Calculated properties

1. ZrSSe, freestanding sheet: GGA-PBE CBM effective mass 0.41 mₑ